RuWV(100) (space group P4/nmm, #129), 4.5 Å film by LDA+SOC -> net moment 0.1 μB per atom
Bi2GaIn6, slab model of the (001) surface, about 8 Å thick (on the ordered crystal's own axes), with Sn for the outermost In by HSE06 -> work function 3.9 eV
Zn2PtCo (space group Fm-3m, #225), substitutional Ga on the Zn site, 1 in 16 by r²SCAN (remark: doubtful) -> substitution energy -0.6 eV
FeNa2Br4 (space group Cmmm, #65) by TASK -> largest spin moment on one atom 3.693 μB
BiZr(001) (space group P4/nmm, #129), 12.6 Å film by LDA (remark: doubtful: it includes the strain energy of another functional's geometry) -> surface energy 0.4 J/m²
PbSnK4Se2Te2 (space group Pm, #6) by r²SCAN -> volume 40 Å³ per atom
CaAg2GeS4 (space group I222), (100) surface, 16.9 Å film by r2SCAN+D3(BJ) -> theoretical band gap 1.0 eV
Au4La3Sr (space group P4/mmm, #123), neutral Sr antisite on the La site (site 2 of 3), 32-atom cell by HSE06 -> density of states within about 0.4 eV of the Fermi level 0.619 states/eV per atom
Y5Ge6 (space group Cmmm, #65), substitutional Ga on the Ge site (9-fold site), 16.7% Ga by mBEEF -> density of states within about 0.4 eV of the Fermi level 0.494 states/eV per atom
InBaGe(11-20) (space group P3m1, #156), 4.6 Å film by r²SCAN -> density of states within about 0.2 eV of the Fermi level 1.073 states/eV per atom
ZnNi2Sc2, slab model of the (010) surface, about 8 Å thick (on the ordered crystal's own axes), with Pt for the outermost Ni by PBEsol -> density of states within about 0.2 eV of the Fermi level 0.947 states/eV per atom, largest spin moment on one atom 0.000 μB
AlPt6Y2 (space group C2/m, #12) by PBEsol -> theoretical band gap 0.0 eV
Zn4Cd2SSe5 (space group Cm, #8) by PBEsol -> mean electron mass 0.09 electron masses
Li5Lu (space group C2/m, #12) by HSE06 -> energy of formation 0.1 eV per atom
Ti2Te3(010) (space group C2/m, #12), 5.6 Å film by r2SCAN+SOC (remark: doubtful: it includes the strain energy of another functional's geometry) -> surface energy 0.7 J/m²
CuAg2Mg(100) (space group I4/mmm, #139), 10.0 Å film by LDA (remark: doubtful: it includes the strain energy of another functional's geometry) -> surface energy 1.3 J/m²